## Ag6SnSO8 in I41/amd, +2% biaxial strain in the (110) plane
MACE-MPA-0 (machine-learned potential) results
volume per atom: 15.6 Å³/atom